First-principles data

Crystal	Space group	Functional	Calculated band gap [eV]	experiment
Li2HgSnSe4	I-42m	r2SCAN+rVV10	1.26	Li2HgSnSe4 (Pmn21): band gap 1.93 eV (single crystal)
MnSO3	P2_1/c	HSE06	5.60	-
Rb3Cd2SnF9	P-3m1	HSE06	3.34	-
NaMg2IO6	Pnnm	HSE06	4.47	-